Calculations on ZrSi2-type HfSi2 (+1.5% equibiaxial strain in (010)) with DFT-r2SCAN (remark: without LO-TO splitting) yield a highest optical phonon frequency at Γ of 434 1/cm.
With r²SCAN+SOC, we obtain for Ta3TiRh2 [P4mm] a V/N of 16.3 A^3/atom.
With r²SCAN+D3(BJ)-ATM, we obtain for SrAgSCl [P4/nmm, #129] (+2.4% [001] uniaxial strain, lateral dimensions fixed) a static dielectric constant κ of 34.6.
With DFT-r2SCAN, we obtain for Ge3Sn [P-6m2, #187] a V/N of 25.8 A^3/atom.